First-principles data

1. Cs2BrClF2 in I4mm, #107, neutral bromine vacancy defect, 30-atom cell, from the pure elements: AM05 (remark: doubtful: it includes the strain energy of another functional's geometry) E_form 1.3 eV
2. Mg2HfO4 in Fd-3m, #227, neutral hafnium vacancy defect, 28-atom cell, from the pure elements: LAK (remark: doubtful: it includes the strain energy of another functional's geometry) E_form 15.3 eV
3. HfPt4S2Se8 in P-3m1, neutral S vacancy, 45-atom cell, from the pure elements: rVV10 E_form 1.9 eV
4. NiAgCu2 in P4/mmm, #123, neutral copper vacancy defect, 32-atom cell, from the pure elements: MS0 (remark: doubtful: it includes the strain energy of another functional's geometry) E_form 1.3 eV